First-principles data

We ran r²SCAN on AcP$_{2}$O$_{6}$Cl in C2/c and found that its shortest P–O distance is 1.48 Å, its shortest Ac–O distance is 2.51 Å and its shortest Ac–Cl distance is 2.87 Å.
When K$_{3}$CuMg$_{2}$Cl$_{9}$ in C2/m is calculated with r²SCAN, the average electron effective mass is 4.60 m_e.
When Er2Ni2Sn in P4/mbm is calculated with r²SCAN, the Er 5d orbital occupancy per atom is 2.3, the occupied Er 5d band centre relative to E$_{F}$ is -2.45 eV, the Ni 3d orbital occupancy per atom is 8.9, the occupied Ni 3d band centre relative to E$_{F}$ is -1.80 eV, the Sn 5s orbital occupancy per atom is 1.3 and the occupied Sn 5s band centre relative to E$_{F}$ is -7.92 eV.
We ran r2SCAN+rVV10 on Cs$_{3}$BaPb$_{2}$Br$_{9}$ in P$\bar{3}$m1 and found that its formation energy per atom is -1.71 eV/atom.
We ran r²SCAN on ZrTiGe in I4/mmm and found that its elastic stiffness constant C$_{11}$ is 188 GPa, its elastic stiffness constant C$_{12}$ is 125 GPa, its elastic stiffness constant C$_{13}$ is 68.9 GPa, its elastic stiffness constant C$_{33}$ is 291 GPa, its elastic stiffness constant C$_{44}$ is 84.6 GPa and its elastic stiffness constant C$_{66}$ is 132 GPa.
We ran r²SCAN on La$_{3}$Zn$_{3}$Ga$_{2}$ in Cmcm and found that its CIELAB lightness L* is 81, its color coordinate a* is -1, its color parameter b* is 0.00 and its C*$_{ab}$ is 1.
We ran r2SCAN+U on Sr$_{2}$TaMoO$_{6}$ in P2$_{1}$/c and found that its elastic stiffness constant C$_{44}$ is 77.6 GPa, its elastic stiffness constant C$_{55}$ is 74.5 GPa, its elastic stiffness constant C$_{66}$ is 106 GPa, its elastic stiffness constant C$_{15}$ is 2.0 GPa, its elastic stiffness constant C$_{25}$ is 4.3 GPa and its elastic stiffness constant C$_{35}$ is -7.0 GPa.
We ran r²SCAN on NiAuZn$_{2}$ in P4/mmm and found that its C$_{abs}$/V of a small sphere in water (400–700 nm) is 23 μm²/μm³ and its C$_{abs}$/V of a small sphere in water (700–1350 nm) is 3.6 μm²/μm³.
When Hf$_{2}$ON$_{2}$ in P1 is calculated with r²SCAN, the ∂E$_{g}$/∂p is -5.5 meV/GPa, the calculated dE_g/d ln V is 1.25 eV, the calculated direct-gap volume deformation potential a$_{V}$ is 0.74 eV and the bulk modulus is 226 GPa.
We ran r²SCAN on BaCa$_{3}$Al$_{8}$ in R3m and found that its resistivity × MFP, worst axis is 18.1 ×10⁻¹⁶ Ω m².
When NaAg$_{2}$HCl$_{4}$ in Fmm2 is calculated with r2SCAN shifted to the HSE06 gap, the index of refraction along a at a wavelength of 589 nm is 1.94, the b-axis refractive index at 589 nm is 1.77 and the RI at 589 nm (along c) is 1.86.
We ran r²SCAN on Y$_{4}$Ga$_{2}$C in I4/mmm and found that its real part of the dielectric function at 633 nm is -0.49 and its absorptive part ε$_{2}$ of the complex permittivity for 633 nm light is 22.
We ran r2SCAN+U on Rb$_{3}$Sr$_{2}$UO$_{6}$ in C2/m and found that its depth of the other spin channel's band edge below the valence band maximum is 1.40 eV and its onset of opposite-spin states above the bottom of the conduction band is 0.16 eV.
We ran r²SCAN on LaAs2 in I41/amd and found that its occupied As 4p band centre relative to E$_{F}$ is -3.02 eV.
When SrAg$_{2}$Br$_{4}$ in C2/m is calculated with r2SCAN+rVV10, the effective mass of holes at 6° to the a-axis is 1.6 m_e, the hole mass along the b-axis is 4.9 m_e and the hole effective mass at 6° from the normal to the ab plane is 6.9 m_e.
We ran r2SCAN+rVV10 shifted to the HSE06 gap on C$_{12}$H$_{12}$Cl$_{3}$N$_{2}$Sb in P$\bar{1}$ and found that its absorption threshold for vertical transitions at α = 1 μm⁻¹ is 3.93 eV, its calculated blueshift of the absorption onset from the bandgap is 0.25 eV, its absorption threshold for vertical transitions at α = 10 μm⁻¹ is 4.87 eV, its direct absorption coefficient at 589 nm is 0.00 per μm and its η$_{max}$ of an ideal 0.5 μm thick solar cell (direct transitions only) is 0.3 %.